{"formula": "InGaZnO₄ in the amorphous state", "case": "O atom (bonded to 1 In, 1 Ga and 2 Zn at 1.88 to 2.45 Å), defect-free quenched configuration #3", "xc": "r2SCAN with semicore states", "remark": "such values missed their lab check; a learned potential made the glass", "¹⁷O C_Q [MHz]": 1.84}